DFT results

crystal, symmetry, case, functional, remark, p-orbital spin population in the atom's PAW sphere [electrons]
θ-Al2O3, C2/m, "N on O's site next to interstitial H, charge +1, spin 1/2, on the O site with 3 Al at a mean 1.79 Å, about C1 symmetry, nucleus: N with 3 Al at 1.82 to 1.91 Å, part of the defect and with the most spin", HSE06 hybrid DFT, this charge is never the stable one, 0.545
wurtzite AlN, P63mc, "Ca on Al's site next to S on N's site, charge +1, spin 1/2, about Cs symmetry, nucleus: N with 3 Al at 1.89 to 1.97 Å and 1 Ca at 2.18 Å, with the most spin", HSE06 hybrid DFT, -, 0.489
MgO, -, "Mg vacancy adjacent to a substitutional Sc impurity at the Mg site (VMg–ScMg), charge 0, spin 1/2, about Cs symmetry, nucleus: O with 5 Mg at 2.00 to 2.06 Å, 3.06 Å from the atom with the most spin", HSE06 hybrid DFT, "HSE06, which gave the structure, may spread the hole too far", 0.031
bixbyite In₂O₃, -, "substitutional Be impurity at the In site (BeIn), charge 0, spin 1/2, on the In site with 6 O at a mean 2.19 Å, about C1 symmetry, nucleus: O with 4 In at 2.16 to 2.28 Å, 2.62 Å from the atom with the most spin", HSE06 hybrid DFT, "a lower, rearranged state exists", 0.082
monoclinic HfO2, P21/c, "Ba on Hf's site next to interstitial H, charge 0, spin 1/2, about C1 symmetry, nucleus: O with 1 O at 2.04 Å and 4 Hf at 2.12 to 2.77 Å, with the most spin", HSE06 hybrid DFT, this charge is never the stable one, 0.459
GaN, -, "F interstitial defect adjacent to a substitutional Mn impurity at the Ga site (Fᵢ–Mn_Ga), charge +1, spin 1, about Cs symmetry, nucleus: N with 1 Mn at 1.90 Å and 3 Ga at 1.97 to 2.10 Å, 1.9 Å from the atom with the most spin, mean of 2 alike", HSE06 hybrid DFT, may be spin-contaminated, -0.161
rutile GeO2, P42/mnm, "N on O's site next to N on O's site, charge -1, spin 1/2, about C1 symmetry, nucleus: N with 3 Ge at 1.90 to 1.92 Å, part of the defect and with the most spin", HSE06 hybrid DFT, -, 0.558
BN, F4̄3m, "substitutional Si impurity at the B site adjacent to a substitutional O impurity at the N site (SiB–ON), charge +1, spin 1/2, about Cs symmetry, nucleus: N with 3 B at 1.56 to 1.57 Å and 1 Si at 1.69 Å, 3.09 Å from the atom with the most spin, mean of 2 alike", HSE06 hybrid DFT, this charge is never the stable one, 0.008
rutile SnO₂, P4₂/mnm, "substitutional Sb impurity at the Sn site adjacent to a substitutional Al impurity at the Sn site (SbSn–AlSn), charge +1, spin 1/2, about C1 symmetry, nucleus: O with 1 Al at 2.12 Å and 2 Sn at 2.22 Å, with the most spin", HSE06 hybrid DFT, -, 0.707
β-Ga₂O₃, -, "substitutional Li impurity at the Ga site adjacent to a substitutional Al impurity at the Ga site (LiGa–AlGa), charge +1, spin 3/2, on the Ga site with 4 O at a mean 1.84 Å and the Ga site with 6 O at a mean 2.00 Å, about C1 symmetry, nucleus: O with 2 Ga at 1.90 to 2.01 Å and 1 Li at 1.92 Å, 2.97 Å from the atom with the most spin", HSE06 hybrid DFT, the ground state is unsure, 0.666